r²SCAN run on Li4CuNBrCl (space group No. 44), -0.5% biaxial strain in the (010) plane finished: maximum first-shell bond length around lithium = 1.992 Å, out-of-plane strain ε⊥ for the (010) orientation = 0.327 %